First-principles data

Q: What does HSE give for substitutional N on the O site in amorphous Ga-Zn-O (Ga:Zn = 5:1) (mean over 7 sites with 3 Ga around the defect's anion, Fermi level at the conduction band minimum, against ½N2 and ½O2) (remark: a learned potential made the glass; not checked against measurements, and a related check on crystals missed)?
A: The energy required to form the defect in charge state -1 is 3.13 eV.

Q: What does r2SCAN on HSE06 geometries give for Ba on Hf's site next to Ba on Hf's site in monoclinic HfO2 (P21/c) (charge -1, spin 1/2, about C1 symmetry, nucleus: Hf with 7 O at 2.01 to 2.28 Å, 2.01 Å from the atom with the most spin) (remark: this charge is never the stable one)?
A: The N↑ − N↓ in the atom's Voronoi cell is -0.017 electrons.

Q: What does HSE06-D3(BJ)//r2SCAN+rVV10 give for the reaction O-H* + (O)2TaCl3* → (O)3TaCl2* + HCl (later ligand exchange; following O-H* + TaCl5 → O-TaCl4* + HCl and then O-H* + O-TaCl4* → (O)2TaCl3* + HCl; the grafted Ta is bonded to two O and one OH of the surface) on α-Al2O3(0001) hydroxylated to 15.3 bridging OH/nm² (in-plane supercell area of 1.37 nm²) (remark: r2SCAN+rVV10 missed its lab check on barriers)?
A: The activation energy is 0.97 eV, the reverse activation energy from an intermediate is 0.20 eV and the overall Ea (max. rise from any state to a later state, incl. desorption) is 1.46 eV.

Q: What does rev-vdW-DF2 give for the reaction Si3H8* → SiH3SiH2SiH2* + H* on Ni-terminated δ-Ni2Si(100) (axes b < a < c) precovered with 5.7 Cl per nm² (1.05 nm² cell) (remark: this method missed its lab check on clean surfaces' barriers; an adsorbate has partly split)?
A: The reverse barrier referenced to the products adsorbed separately is 0.66 eV.